Calculated properties

Within HSEsol, NaBaInP2 (I-4m2) is found to have a volume of 24.4 A^3/atom.
Within DFT (r2SCAN), trigonal CdZn4O5 (P3m1, #156) is found to have a largest site-resolved magnetic moment of 0.23 μB, a magnetisation μ0M of 0.00 T, a magnitude of the spin polarization at the Fermi level of 60 % and a ferromagnetic stabilization energy relative to the lowest competing magnetic order of 16 meV per magnetic atom.
triclinic Fe21Al8O40 (P1, #1) was studied in r2SCAN+U, where its ρ_calc equals 4.64 g/cm3 and its energy relative to competing phases equals 61 meV atom⁻¹.
Within r2SCAN+rVV10, triclinic AlCO4 (P-1, #2) is found to have a ρ_calc of 2.37 g/cm3, an energy relative to competing phases of 79 meV atom⁻¹ and an atomisation energy per atom of 5.83 eV per atom.
tetragonal Au2UTe6 (I4/mmm, #139) was studied in r2SCAN+rVV10, where its volume equals 27.4 A^3/atom.
Within the learned potential PET-OMATPES, at its own relaxed structure and not DFT's, MgNiScO4 (P2/c) is found to have a MLIP-relaxed volume of 10.75 A^3/atom, a ML-potential energy of formation for structures optimised with the same potential of -2.390 eV per atom and a MLIP energy above competing phases (MLIP-relaxed structures) of 215 meV atom⁻¹.
trigonal CuFeTeS (P3m1, #156) was studied in DFT (r2SCAN), where its largest site-resolved magnetic moment equals 3.28 μB, its magnetisation μ0M equals 0.00 T, its magnitude of the spin polarization at the Fermi level equals 0.00 % and its ferromagnetic stabilization energy relative to the lowest competing magnetic order equals -155 meV per magnetic atom.
hexagonal WMo2N6 (P-62m, #189) was studied in DFT (r2SCAN), where its volume equals 9.5 A^3/atom.
monoclinic In2Sn3Si2 (Pm, #6) was studied in DFT (r2SCAN), where its ρ_calc equals 5.31 g/cm3, its energy relative to competing phases equals 80 meV atom⁻¹, its atomisation energy per atom equals 3.34 eV per atom and its N(EF) equals 0.16 per eV per atom.
BaNiTiO4 (P1) was studied in r2SCAN+U, where its volume equals 12.1 A^3/atom.
hexagonal Hf2MnZn3 (P6_3/mmc, #194) was studied in DFT (r2SCAN), where its ρ_calc equals 10.36 g/cm3, its atomisation energy per atom equals 3.68 eV per atom and its N(EF) equals 0.348 per eV per atom.
Within DFT (r2SCAN), AlMo3N5 (P21) (no spin) is found to have a ρ_calc of 7.00 g/cm3, an atomisation energy per atom of 5.69 eV per atom and a N(EF) of 0.247 per eV per atom.
Within r2SCAN+U, tetragonal V8Si3O16 (P-4m2, #115) is found to have a volume of 10.3 A^3/atom.
trigonal CuPdTe3 (P-3m1, #164) was studied in r2SCAN+rVV10, where its formation energy per atom equals -0.22 eV per atom.
tetragonal Zn3InAlN4 (I-4m2, #119) was studied in DFT (r2SCAN), where its calculated band gap equals 0.55 eV.
orthorhombic Mn2Fe3NiB3 (Fmmm, #69) was studied in DFT (r2SCAN), where its ρ_calc equals 7.40 g/cm3, its energy relative to competing phases equals 96 meV atom⁻¹, its atomisation energy per atom equals 5.08 eV per atom and its N(EF) equals 0.54 per eV per atom.
Within hybrid DFT (HSE06), orthorhombic CaRu2O5 (Pnma, #62) is found to have a calculated band gap of 1.63 eV.
infinite-layer SrCuO2 was studied in hybrid DFT (HSE06), where its magnetic moment per atom equals 0.00 μB/atom.
Within r2SCAN+rVV10, triclinic Ag4WTe4 (P-1, #2) is found to have a volume of 24.1 A^3/atom.
Within r2SCAN+rVV10, monoclinic Ba4As2Te (Cc, #9) is found to have a ρ_calc of 5.35 g/cm3, an energy relative to competing phases of -44 meV atom⁻¹ and an atomisation energy per atom of 4.12 eV per atom.
Within r2SCAN+U+rVV10, monoclinic AgV5O13 (C2/m, #12) (non-spin-polarized) is found to have a ρ_calc of 4.17 g/cm3.
skutterudite cobalt triphosphide was studied in DFT (r2SCAN), where its ρ_calc equals 4.44 g/cm3, its energy relative to competing phases equals -122 meV atom⁻¹, its atomisation energy per atom equals 4.23 eV per atom and its N(EF) equals 0.01 per eV per atom. When it is measured, the density is 4.41 g/cm³ (skutterudite, 298 K, X-ray density).
Within hybrid DFT (HSE06), NiScRhO5 (P21/c) is found to have a volume of 9.9 A^3/atom.
β-Al2TiO5 (Cmcm) was studied in r2SCANh, where its calculated band gap equals 4.44 eV.
NiPd2 (P-3m1) was studied in r2SCAN+rVV10, where its energy relative to competing phases equals 8 meV atom⁻¹ and its N(EF) equals 0.54 per eV per atom.
monoclinic Sr3C4Te (C2/m, #12) was studied in r2SCAN+rVV10, where its magnetic moment per atom equals 0.00 μB/atom.
Within r2SCAN+rVV10, TiRuS3 (P6322) is found to have a ρ_calc of 4.86 g/cm3, an energy relative to competing phases of 150 meV atom⁻¹, an atomisation energy per atom of 5.19 eV per atom and a N(EF) of 0.48 per eV per atom.
Within DFT (r2SCAN), monoclinic MgTiNb2 (P2_1/m, #11) is found to have a volume of 18.8 A^3/atom.
Within r2SCAN+U, BaMgVF6 (C2) is found to have a magnetic moment per atom of 0.00 μB/atom.
NaCdInBi2 (P2/m) was studied in r2SCAN+rVV10, where its ρ_calc equals 7.19 g/cm3, its energy relative to competing phases equals 23 meV atom⁻¹, its atomisation energy per atom equals 2.23 eV per atom and its N(EF) equals 0.08 per eV per atom.
Within DFT (r2SCAN), orthorhombic lutetium nickelate (LuNiO3) (Cmc2_1, #36) is found to have a largest site-resolved magnetic moment of 0.89 μB, a magnetisation μ0M of 0.00 T and a ferromagnetic stabilization energy relative to the lowest competing magnetic order of -40 meV per magnetic atom. Measurements on LuNiO3 (monoclinic P21/n, P21/c) find an ordered moment of 1.4 μB (for Ni, larger-moment Ni site, charge-ordered).
tetragonal HfZrCo4Si2 (P4/mmm, #123) was studied in DFT (r2SCAN), where its largest site-resolved magnetic moment equals 1.19 μB, its magnetisation μ0M equals 0.44 T, its magnitude of the spin polarization at the Fermi level equals 100 % and its ferromagnetic stabilization energy relative to the lowest competing magnetic order equals 146 meV per magnetic atom.